Computed values

Calculations on HfPtNiCu (F-43m, no. 216) with SOGGA yield a formation energy from the elements of -0.53 eV/atom. Calculations on Li3Sc3Ag3Al2Ga (Imm2, no. 44) with SCAN (remark: doubtful: it includes the strain energy of another functional's geometry) yield a formation energy from the elements of -0.44 eV/atom. With r2SCAN-L, we obtain for Co2RhAl (P4/mmm) a formation energy from the elements of -0.29 eV/atom. With PET-MAD-S 1.6 (machine-learned potential), we obtain for LiBeP (P-6m2) a formation energy from the elements of -0.59 eV/atom. With DFT (PBEsol), we obtain for Zr2LiS4 (P2/m) a formation energy from the elements of -1.64 eV/atom. With AM05, we obtain for Sr2CaF6 (Immm, no. 71) (remark: doubtful: it includes the strain energy of another functional's geometry) a formation energy from the elements of -3.90 eV/atom. Calculations on K2PbZrTe4 (P2/m, no. 10) with hybrid DFT (HSE06) yield a formation energy from the elements of -1.00 eV/atom. With DFT (LDA), we obtain for Y4AlGaSi4 (C2/m, no. 12) a formation energy from the elements of -0.80 eV/atom. With PBEsol+D3(BJ), we obtain for KInGe (P-6m2, no. 187) a formation energy from the elements of -0.13 eV/atom. Calculations on YPdGa6 (P4/mmm, no. 123) with SevenNet-l3i5 (machine-learned potential) yield a formation energy from the elements of -0.44 eV/atom. With DFT (r2SCAN), we obtain for MgGa5 (P-62m, no. 189) a formation energy from the elements of 0.06 eV/atom. With hybrid DFT (HSE06), we obtain for GaSiCN (P3m1) (remark: doubtful: it includes the strain energy of another functional's geometry) a formation energy from the elements of -0.49 eV/atom. Calculations on HgBiOTe (C2) with AM05 (remark: doubtful: it includes the strain energy of another functional's geometry) yield a formation energy from the elements of -0.52 eV/atom. With DFT (PBEsol), we obtain for Rb4AuCl3 (Cmmm, no. 65) a formation energy from the elements of -1.50 eV/atom. Calculations on cesium tantalate (Cmmm, no. 65) with DFT (PBEsol) yield a formation energy from the elements of -2.54 eV/atom. Calculations on Ti2FeIr2PdAl2 (P-4m2) with DFT (r2SCAN) yield a formation energy from the elements of -0.86 eV/atom. With OFR2, we obtain for Zr3CuAl3Si2 (P-62m, no. 189) (remark: doubtful: it includes the strain energy of another functional's geometry) a formation energy from the elements of -0.65 eV/atom. With DFT (LDA), we obtain for YNaSSe (Cmmm, no. 65) a formation energy from the elements of -1.76 eV/atom. With DFT (r2SCAN), we obtain for MgZn3Te4 (Amm2, no. 38) a formation energy from the elements of -0.67 eV/atom. Calculations on Ta4AuC2As (P-6m2, no. 187) with PET-OMat-S (machine-learned potential) yield a formation energy from the elements of -0.53 eV/atom. Calculations on BeCd3Se2Te2 (Cmm2, no. 35) with DFT (LDA) yield a formation energy from the elements of -0.42 eV/atom. Calculations on Zr3InN (Pmmm) with PET-OMAD-S (machine-learned potential) yield a formation energy from the elements of -1.01 eV/atom. Calculations on RbK3Cu4O4 (Imm2, no. 44) with MACE-MPA-0 (machine-learned potential) yield a formation energy from the elements of -1.08 eV/atom. With BEEF-vdW, we obtain for MgZnS2 (I-42d, no. 122) a formation energy from the elements of -1.20 eV/atom. With DFT (PBEsol), we obtain for Nb2As (I4/mmm, no. 139) a formation energy from the elements of -0.47 eV/atom. Calculations on Ba3In2P4 (C2/c, no. 15) with r2SCAN+D4 yield a formation energy from the elements of -1.02 eV/atom. Calculations on FeRuRhGe (F-43m, no. 216) with DFT (r2SCAN) yield a formation energy from the elements of -0.32 eV/atom. With DFT (r2SCAN), we obtain for Ti3MoSi2 (Fmm2, no. 42) a formation energy from the elements of -0.67 eV/atom. With DFT (LDA), we obtain for CuNi5B6 (Cm, no. 8) (remark: doubtful: it includes the strain energy of another functional's geometry) a formation energy from the elements of -0.03 eV/atom. With r2SCAN+D3(BJ), we obtain for TlSnSe3 (P-31m, no. 162) a formation energy from the elements of -0.24 eV/atom. With SevenNet-l3i5 (machine-learned potential), we obtain for AlGa2BSb3As (Pm, no. 6) a formation energy from the elements of 0.02 eV/atom. With BEEF-vdW, we obtain for W4Rh (I4/mmm, no. 139) a formation energy from the elements of 0.19 eV/atom.